Simulation summary

Crystal & System & Method & Remark & Result \\
\hline
a vacancy of O at the 180° domain wall on (010) in polar orthorhombic (Pca21) ZrO2 & with the tetragonal pattern reversed and the polar layers in register, which is locally Pbca, charge 0, defect at (0.25, 0.25, 0.25) of the non-polar parent's cell, 4-fold O site, one defect per 54 Å² of wall & r²SCAN on r²SCAN+rVV10 geometries & not checked against measurements & defect-to-DW binding energy (positive means attraction) 0.020 eV; absolute difference in defect energy between the two domains 0.000 eV \\
Ta dopant on the Ti sublattice at the (100)-plane 180° domain wall in tetragonal BaTiO3 & biaxially clamped to SrTiO3 along a and b, defect charge state +1, located at (0.5, 0.5, 0.5) of the paraelectric parent cell, periodic wall area 65 Å² per defect & LDA on r²SCAN+rVV10 geometries & not checked against measurements; uncorrected for its images' field, which can attract the wall & defect-to-DW binding energy (positive means attraction) 0.006 eV; absolute difference in defect energy between the two domains 0.000 eV \\
Y-for-Hf substitution at the (110)-plane 180° ferroelectric domain wall in o-phase (Pca2_1) HfO2 & with the tetragonal pattern reversed and the polar layers in register, charge -1, defect at (0, 0, 0) of the non-polar parent's cell, one defect per 73 Å² of wall & LDA on r²SCAN+rVV10 geometries & not checked against measurements; uncorrected for its images' field, which can attract the wall & defect-to-DW binding energy (positive means attraction) 0.043 eV; absolute difference in defect energy between the two domains 0.001 eV \\
vacancy on the O sublattice at the 180° ferroelectric domain wall on (110) in polar orthorhombic (Pca2₁) HfO2 & with the tetragonal pattern reversed and the polar layers in register, charge +2, defect at (0.25, 0.75, 0.25) of the non-polar parent's cell, 3-fold O site, one defect per 73 Å² of wall & r²SCAN on r²SCAN+rVV10 geometries & not checked against measurements; uncorrected for its images' field, which can attract the wall & defect-to-DW binding energy (positive means attraction) 0.963 eV; absolute difference in defect energy between the two domains 0.002 eV \\
Ta-for-Zr substitution at the (010)-plane 180° ferroelectric domain wall in o-phase (Pca2_1) ZrO2 & Pbca-type wall (tetragonal X_2⁻ mode changes sign, polar layers in register), net charge +1, defect at fractional position (0, 0, 0) of the nonpolar parent, wall area 54 Å² per defect & PBEsol on r²SCAN+rVV10 geometries & not checked against measurements; uncorrected for its images' field, which can attract the wall & defect-to-DW binding energy (positive means attraction) -0.005 eV; absolute difference in defect energy between the two domains 0.000 eV \\
calcium substituting for aluminum at the 180-degree domain wall on (10-10) in wurtzite AlN & zigzag-type IDB*, defect charge state -1, defect coverage of one per 185 Å² of wall & r²SCAN on r²SCAN+rVV10 geometries & not checked against measurements; uncorrected for its images' field, which can attract the wall & defect-to-DW binding energy (positive means attraction) 0.136 eV; absolute difference in defect energy between the two domains 0.000 eV \\
yttrium substituting for aluminum at the 180-degree domain wall on (21-30) in wurtzite AlN & inversion domain boundary (IDB*) stepping via migration of its kinks, kink spacing 2½ cells, +4% biaxial strain normal to the polar axis, q = 0, 83 Å² of wall per defect & r²SCAN on r²SCAN+rVV10 geometries & not checked against measurements & defect-to-DW binding energy (positive means attraction) 0.179 eV; absolute difference in defect energy between the two domains 0.000 eV \\
two Sc atoms substituting for Al, paired, at the 180° domain wall on (21-30) in wurtzite AlN & kinked IDB*, kink spacing 2½ cells, migrating by kink motion, charge state 0, defect at fractional coordinates (0.333, 0.667, 0) and (-0.667, -0.333, 0) of the nonpolar parent cell, one defect per 82 Å² of wall & PBEsol on r²SCAN+rVV10 geometries & not checked against measurements & defect-to-DW binding energy (positive means attraction) 0.065 eV; absolute difference in defect energy between the two domains 0.000 eV \\
wz-ZnO with V_O at the 180° DW on (10-10) & zigzag-type IDB*, defect charge state +2, defect coverage of one per 101 Å² of wall & r²SCAN+rVV10 & not checked against measurements; uncorrected for its images' field, which can attract the wall & defect-to-DW binding energy (positive means attraction) 0.277 eV; absolute difference in defect energy between the two domains 0.000 eV \\
La-for-Hf substitution at the (100)-plane 180° ferroelectric domain wall in o-phase (Pca2_1) HfO2 & tetragonal mode preserved across the wall, polar layers in registry, charge state -1, defect at (0, 0, 0) in the nonpolar parent cell, one defect per 51 Å² of wall & HSE06 on r²SCAN+rVV10 geometries & not checked against measurements; the wall slides freely from some places; the fixed cell favours places midway through a step; uncorrected for its images' field, which can attract the wall & defect-to-DW binding energy (positive means attraction) 0.169 eV \\
wz-AlN with V_N at the 180° DW on (10-10) & zigzag-type IDB*, defect charge state +1, defect coverage of one per 185 Å² of wall & r²SCAN on r²SCAN+rVV10 geometries & not checked against measurements; uncorrected for its images' field, which can attract the wall & defect-to-DW binding energy (positive means attraction) 0.222 eV; absolute difference in defect energy between the two domains 0.000 eV \\
silicon substituting for aluminum at the 180-degree domain wall on (10-10) in wurtzite AlN & zigzag polarity inversion boundary (IDB*), +4% biaxial strain normal to [0001], defect charge +1 e, one defect for every 94 Å² of boundary & LDA on r²SCAN+rVV10 geometries & not checked against measurements; uncorrected for its images' field, which can attract the wall & defect-to-DW binding energy (positive means attraction) 0.061 eV; absolute difference in defect energy between the two domains 0.000 eV \\